Simulation summary

Al$_{3}$InSe$_{4}$ (Pm-3m, cubic), +0.8% [110] uniaxial strain / PBEsol (remark: without LO-TO splitting) / highest-frequency Γ mode without LO–TO splitting: 186 cm^-1